First-principles data

TlBr2I (P63/mmc)
functional: HISS
effective mass of electrons: 0.73 m₀

ZnGeSe3 (R-3, #148)
functional: rVV10
formation energy from the elements: -0.23 eV/atom

gallium orthoniobate (P21212, #18)
functional: evGW0@r2SCAN
calculated band gap: 3.82 eV

Al2SnTe (I-42d, #122)
functional: PBEsol
remark: doubtful
ε∞ (isotropic average): 13.66
average lattice thermal conductivity at 300 K: 14.53 W/(m K)
300 K lattice thermal conductivity (LTC) transverse to the c axis: 15.15 W/(m K)
c-axis phonon thermal conductivity κph at T = 300 K: 13.28 W/(m K)
lattice thermal conductivity (κxx + κyy + κzz)/3 at 300 K with one isotope per element: 15.08 W/(m K)
orientationally averaged refractive index in the long-wavelength limit: 3.696